DFT results

[HSE] K4BaU3O12 (Im-3m): calculated bandgap energy = 3.91 eV
[r²SCAN+rVV10] C15H11FN2O3S (P-1): mean net atomic charge of C from Bader analysis = 0.15 e, mean net atomic charge of H from Bader analysis = 0.16 e, mean net atomic charge of O from Bader analysis = -1.33 e, mean net atomic charge of N from Bader analysis = -1.31 e, mean net atomic charge of S from Bader analysis = 3.21 e, mean net atomic charge of F from Bader analysis = -0.69 e
[r²SCAN] Nb2Te3 (P21/m): L* value = 70, a* (CIELAB colour) = 1, CIELAB yellow-blue coordinate b* = -1, C* = 1
[r²SCAN] YIr3Si2 (Imma) (remark: metallic, and in good metals electrons carry most of the heat): bulk modulus divided by modulus of rigidity = 1.89, longitudinal acoustic velocity = 5.45 km/s, transverse elastic wave velocity v_t = 3.03 km/s, mean sound velocity v_m = 3.38 km/s, Debye temperature = 399 K, κ_ph,min = 1.0 W/(m·K)
[r²SCAN+U] Ca4Mn2O7 (Cmce): B_0 = 117 GPa
[r²SCAN] La3Mg7Ge4 (C2/m): volume = 23.3 A^3/atom
[r²SCAN] Ti2Nb5Ru (Pbam): V_zz at the Ti nucleus = -0.43 ×10²¹ V/m², Ti quadrupolar asymmetry parameter η_Q = 0.94, magnitude of the Ti quadrupole coupling constant = 2.59 MHz, highest-frequency Ti NQR line = 0.502 MHz, V_zz at the Ru nucleus = -7.23 ×10²¹ V/m², Ru quadrupolar asymmetry parameter η_Q = 0.56
[r²SCAN] CuIn4 (P4/mmm): DOS at the Fermi level = 0.38 per eV per atom